| compound | functional | remark | thermodynamic threshold (T = 0 K) [eV] |
|---|---|---|---|
| gas-phase ion-pair formation e⁻ + InH(NMe2)2 → In(NMe2)2⁺ + H⁻ + e⁻ | ωB97M-V//ωB97X-D3(BJ) | not checked against measurements; a ground state's spin is unsure | 8.63 |